Calculated properties

We ran PBEsol ΔSCF on r2SCAN+rVV10 geometries on a surface Al atom (bonded to 4 O, and to Cl of the adsorbate; 1.0 Å below the adsorbate-free surface's top heavy atom) beside reacted HfCl4 (split into Cl3Hf (on Al and O) and Cl (on Al)) on bare amorphous Al2O3 (coverage 0.90 per nm²) (remark: its lab check passed, but had no case like this; one small patch, and a learned potential made the glass; other products may be lower) and found that its Al 2p3/2 binding energy shift relative to the substrate peak is 0.33 eV.